gaseous Si(OMe)(OEt)⁻, doublet, anion of: ethoxo(methoxo)silicon
functional: ωB97X-D3(BJ)
remark: more diffuse functions might bind the anion more; the ion is at best metastable
shortest centre–ligand Si–O bond distance: 1.717 Å
max. central atom-ligand distance d(Si-O): 1.744 Å
angle O-Si-O: 96 degrees